Benchmark for PrCo12B6 (R-3m)

Lattice constant c
- calculated, PBE: 7.438 Å
- lab: 7.468 Å (SrNi12B6 type, 298 K)
- lab: 7.475 Å (SrNi12B6 type, 298 K)
- lab: 7.483 Å (SrNi12B6 type, 298 K)

Lattice constant a
- calculated, PBE: 9.43 Å
- lab: 9.485 Å (SrNi12B6 type, 298 K)
- lab: 9.484 Å (SrNi12B6 type, 298 K)
- lab: 9.502 Å (SrNi12B6 type, 298 K)